Computed values

| Compound | Space group | Theory | E_form [eV atom⁻¹] |
|---|---|---|---|
| PbMn2O3(CO3) | R-3 | r2SCAN+rVV10 | -1.69 |
| Cs2NiF4 | I4/mmm | r2SCAN meta-GGA | -2.69 |
| NiAlCrO4 | P2/c | r2SCAN+U | -2.42 |
| URuPtGaSi | P4/nmm | r2SCAN meta-GGA | -0.87 |